Computed values

Compound, Symmetry, Case, Functional, Remark, Result, measured
ScTi5N6, C2/m, at 2 GPa, GFN1-xTB (tight binding), -, volume per atom 9.2 Å³/atom, -
intermetallic Ag8CuSn3, P3m1, -, HSE06+D3(BJ), -, volume per atom 18.3 Å³/atom, -
VNi, Pm-3m, -, MS-B86bl, -, net magnetization 1.11 Bohr magnetons per atom, -
C3Br6, P-1, -, HSE06+D3(BJ), -, theoretical direct band gap 3.509 eV, -
ordered In2Se0.5S0.5, Amm2, (001) in-plane biaxial strain of +1.5%, MACE-MPA-0 (machine-learned potential), -, volume per atom 28.0 Å³/atom, -
UCo4Ga, F-43m, -, MGGAC, -, average DOS within approximately ±0.2 eV of the Fermi level 0.926 states/eV per atom, -
zinc mercury sulfide (ZnHg2S3), Cc, -, DFT (PBEsol), -, volume per atom 23.2 Å³/atom, -
La2FeCuGe2, P-6m2, -, PET-OMat-S (machine-learned potential), -, volume per atom 22.1 Å³/atom, -
VMo3Se3Te5, P3m1, external pressure of 6 GPa, r²SCAN+rVV10, -, average DOS within approximately ±0.4 eV of the Fermi level 0.134 states/eV per atom; spin polarization ratio near the Fermi energy -23.22 %; highest spin magnetic moment among all atomic sites 1.000 μ_B, -
scandium manganese carbide (ScMnC2), P4/nmm, -, hybrid DFT (HSE06), doubtful, heat of formation -0.08 eV per atom, -
18R-ZnS, -, -, DFT (LDA), -, heat of formation -0.88 eV per atom, ZnS (phase not stated): formation enthalpy = -205.6 kJ/mol (298 K)
intermetallic FeCoPd6, P4/mmm, -, EAM (force field), -, c44 87.24 GPa; polycrystalline Poisson's ratio ν (Hill average) 0.363; longitudinal acoustic velocity (polycrystalline average) 5.014 km s⁻¹; v_t (polycrystal) 2.324 km s⁻¹; elastic-constant Debye temperature T_D 323.4 K, -
Se, Cmme, at 6 GPa, rVV10, -, average DOS within approximately ±0.4 eV of the Fermi level 0.568 states/eV per atom, -
zirconium gallium carbide (Zr5Ga2C3), R-3m, -, DFT (r2SCAN), -, average DOS within approximately ±0.2 eV of the Fermi level 0.280 states/eV per atom; shear modulus (VRH average) 105.3 GPa; Hill-averaged Young's modulus 254.6 GPa; c11 310.7 GPa; c12 77.40 GPa; c13 73.73 GPa, -
ordered Zn0.375Hg0.625S, Pm, -, mBJ, -, electron effective mass m* 0.18 m0, -
LuSiO, R-3m, -, DFT (r2SCAN), -, hole eff. mass (directional harmonic avg.) 0.614 m0, -
lithium manganese oxide (Li7Mn5O12), P2/m, (100) in-plane biaxial strain of -1%, DFT (PBEsol), -, first-shell Mn bond distance (max.) 1.963 Å; out-of-plane strain normal to (100) 0.575 %, -
Sc3Y2Ga2N7, R3m, "+2.4% biaxial strain in the (0001) plane, other dimensions held", SevenNet-l3i5 (machine-learned potential), -, strain energy per atom 18.45 meV per atom; average of the two in-plane principal stresses (tension taken as positive) 9.877 GPa, -
Nb2CoNiSi4, Pm, -, optPBE-vdW, -, theoretical VBM–CBM gap 0.00 eV, -
Ca2N2S, C2/c, at 2 GPa, DFT (r2SCAN), -, lattice parameter along the a axis 13.61 Å; b-axis length 3.869 Å; c 6.679 Å; ρ_calc 2.749 g cm⁻³; avg. NN distance r_NN 1.983 Å; shortest N–neighbor distance in the first coordination shell 1.240 Å, -
NbW3S6Te2, Imm2, -, HSE06+D3(BJ), -, volume per atom 18.6 Å³/atom, -
intermetallic Mn2Fe3Pt2Ni3, P4/mmm, -, PET-OMat-S (machine-learned potential), not the ground state, shear modulus (VRH average) 69.54 GPa; Hill-averaged Young's modulus 183.9 GPa; c11 267.1 GPa; c12 77.61 GPa; c13 158.3 GPa; c33 244.0 GPa, -
Cs2FeF5, P4/mmm, on the lattice of Rb2FeF5, hybrid DFT (HSE06), -, net magnetization 0.00 Bohr magnetons per atom, -
Al7N5P2, I-4m2, -, DFT (r2SCAN), -, ρ_calc 2.993 g cm⁻³; avg. NN distance r_NN 1.985 Å; lattice parameter along the a axis 3.320 Å; c 32.31 Å; mean radius of the first coordination shell around the aluminum site 1.938 Å, -